{"compound": "Ga replacing Hf near the interface of an amorphous HfO2 layer on amorphous InGaZn4O7", "system": "2.1 Å from interface 2 in a-HfO2, coordinated by 8 O", "method": "HISS", "remark": "one site in one model; shallow levels aren't counted", "most stable defect charge state with the Fermi energy at the amorphous InGaZn4O7 valence-band edge [e]": 2, "q at EF = E_CBM of amorphous InGaZn4O7 [e]": -1}